DFT results

| formula | case | functional | CBM depth below vacuum [eV] |
|---|---|---|---|
| γ-LiAlO$_2$ | (001) surface, d$_{slab}$ = 6.3 Å | HSE06@PBE | 2.18 |